We ran rev-vdW-DF2 on the reaction H2* → 2 H* on Si-terminated PtSi(011) (axes b < a < c) precovered with 15.8 Si per nm² (1.58 nm² cell) (remark: the search may have missed a lower arrangement of the layer) and found that its H–H separation in the transition state of the bond undergoing scission is 0.93 Å, its abs(ν$_{imag}$) at the TS, rigid slab is 598 cm-1, its total net Bader charge of the adsorbed species in the TS geometry is -0.24 e and its ZPE difference between transition state and initial state is 0.00 eV.